| Crystal | Symmetry | System | Theory | Remark | Fermi contact term of the ¹¹⁹Sn hyperfine interaction [MHz] | A<sub>dip</sub>(¹¹⁹Sn) (A∥ = A<sub>iso</sub> + 2A_dip) [MHz] |
|---|---|---|---|---|---|---|
| rutile SnO2 | P42/mnm | interstitial O, charge +1, spin 1/2, about C1 symmetry, nucleus: Sn with 6 O at 1.96 to 2.11 Å, 2.11 Å from the atom with the most spin | r²SCAN on HSE06 geometries | the isotropic part lacks core polarization | 46.5 | -2.16 |